a-HfO2 (6.7 F/nm²), surface O atom (bonded to 3 Hf, and to Al of the adsorbate; 3.1 Å below the adsorbate-free surface's top heavy atom) beside intact adsorbed AlEt3, adsorbate coverage of 0.84 per nm² / HSE06 ΔSCF on r²SCAN+rVV10 geometries (remark: its lab check passed, but had no case like this; one small patch, and a learned potential made the glass; the surface is metastable, as it has a lower form) / O 1s binding energy (referenced to the vacuum level of the adsorbate-free surface, calibrated to one measured line): 536.50 eV / XPS chemical shift of O 1s from the substrate component: 0.88 eV